Calculated properties

(110) monoclinic Pb<sub>4</sub>Se<sub>5</sub>Sn surface (C2/m), 8.1 Å slab
functional: HISS+SOC
calculated smallest direct gap: 1.361 eV

SrLaGaO4 (I4mm), (100) surface, 9.6 Å film
functional: HSE06 hybrid DFT
calculated smallest direct gap: 3.928 eV